DFT results

| formula | case | theory | remark | out-of-plane polar cation-anion offset in cation plane 1 [Å] | out-of-plane polar cation-anion offset in cation plane 2 [Å] | out-of-plane polar cation-anion offset in cation plane 3 [Å] | out-of-plane polar cation-anion offset in cation plane 4 [Å] | out-of-plane polar cation-anion offset in cation plane 5 [Å] | out-of-plane polar cation-anion offset in cation plane 6 [Å] |
|---|---|---|---|---|---|---|---|---|---|
| short-circuited V(001)/BaTiO₃(001)/V(001) capacitor with a tetragonal P4mm film | 17 cation planes thick, ending in BaO, bcc V strained to fit the film, started as one domain, polarity named as it started, planes counted from the interface that the polarization points away from | r2SCAN+rVV10 | not checked against measurements; the electrode is strained by up to 5.9%; the film split into two opposed domains, so its polarization and field are only means | 0.51 | 0.22 | 0.18 | 0.17 | 0.13 | 0.13 |
| short-circuited Pt(001)/BaTiO₃(001)/Pt(001) capacitor with a tetragonal P4mm film | 25 cation planes thick, ending in BaO, fcc Pt strained to fit the film, abrupt single-domain model, planes counted from the interface that the polarization points away from | r2SCAN+rVV10 | not checked against measurements | 0.34 | 0.12 | 0.16 | 0.15 | 0.15 | 0.16 |
| (0001)-oriented wurtzite Al₀.₆₇Sc₀.₃₃N between shorted (111)-oriented platinum electrodes | 8 cation planes thick, ordered alloy with zigzag chains of the rarer cation, fcc Pt strained to fit the film, single domain, with 1/3 F added for each outermost cation at its top interface, polarized away from the top interface, planes counted from the interface that the polarization points away from | r2SCAN+rVV10 | not checked against measurements; an interface reacted | 0.94 | 0.52 | 0.52 | 0.51 | 0.51 | 0.51 |
| (001)-oriented SrNbO₃/P4mm-KNbO₃/SrNbO₃ heterostructure with NbO₂-terminated electrodes under short-circuit boundary conditions | 17 cation planes thick, ending in KO, cubic perovskite SrNbO3 strained to fit the film, started as one domain, polarity named as it started, planes counted from the interface that the polarization points away from | r2SCAN+rVV10 | not checked against measurements; the film split into two opposed domains, so its polarization and field are only means | 0.19 | 0.19 | 0.11 | 0.16 | 0.09 | 0.13 |